- KAlGeO4 in P63: GGA-PBE average volume per atom 16.0 Å^3/atom